Compound & Space group & Case & Functional & Remark & Substitutional energy [eV] \\
\hline
ScCoSn4 & Fmmm, No. 69 & zinc incorporated on the cobalt sublattice (ZnCo), 1 out of 4 & hybrid DFT (HSE06) & doubtful & 0.57 \\